Calculated properties

Task: estimate the DFT-PBEsol result for the (11-20) surface of BiSb (space group R3m) (11.0 Å film) (remark: doubtful: it includes the strain energy of another functional's geometry).
Answer: specific surface energy 0.51 J/m²